{"formula": "PdNi2Al", "sg": "P4/mmm, tetragonal", "case": "-0.5% axial strain in the [001] direction", "xc": "HSE06", "lowest optical phonon at the zone centre (negative if imaginary) [cm⁻¹]": 154.7}